Computed values

## Zr6MnSn2 (space group P-62m, no. 189), neutral zirconium vacancy (V_Zr) (13-fold site), 27-atom supercell, elemental reference states
DFT-HSE06 results
remark: doubtful: it includes the strain energy of another functional's geometry
formation energy E_f: 2.54 eV

## PuNiC2 (space group Amm2, no. 38), (010) facet, 6.8 Å thick
PBEsol+SOC results
electronic DOS in a window of about ±0.2 eV centered on the Fermi energy: 1.712 states/eV per atom
largest local spin magnetic moment μ_spin: 4.735 μ_B
maximum absolute site-resolved orbital moment m_orb: 2.591 μ_B

## GaAl6As7 (space group I-4m2, no. 119), neutral lithium interstitial (Li_i), 28-atom supercell, elemental reference states
DFT (LDA) results
remark: doubtful: it includes the strain energy of another functional's geometry
formation energy E_f: 0.16 eV

## Hf5ScAu8 (space group Amm2, no. 38)
DFT-r2SCAN results
Hf–neighbour distance averaged over the 5 closest atoms: 2.880 Å

## Cd4AsSe2I (space group I-4)
HLE17 results
remark: doubtful
directional harmonic mean hole mass ⟨1/mh*⟩⁻¹: 1.187 m0

## Gd3CI3 (space group P21/m, no. 11), gadolinium-site yttrium (Y_Gd) (3-fold site), substituted fraction x = 1/12
DFT-r2SCAN results
remark: doubtful: it includes the strain energy of another functional's geometry
ΔE_sub: -0.15 eV

## Co2Ni8Zn (space group C2/m, no. 12), (100) facet, 18.2 Å thick
N12 results
remark: doubtful: it includes the strain energy of another functional's geometry
surface energy: 2.83 J/m²

## HfCo6Zn5, (010) film, about 12 Å thick ({110} on the underlying cubic axes)
HISS results
calculated band gap Eg: 0.00 eV

## tetragonal WO3 (space group P4/ncc), Ni substituting for W, 12.5% Ni
DSH results
total magnetic moment per cell: 2 μ_B

## Mg3SSe2 (space group Immm, no. 71), (100) facet, 7.6 Å thick
HSEsol results
E_vac − E_VBM: 5.77 eV

## BaIr4Si4 (space group I4/m), (001) surface, 8.2 Å film
DFT-r2SCAN results
electronic DOS in a window of about ±0.2 eV centered on the Fermi energy: 0.470 states/eV per atom

## Rb2PoCl6 (space group I4/m, no. 87)
BEEF-vdW results
effective mass of electrons: 0.85 m0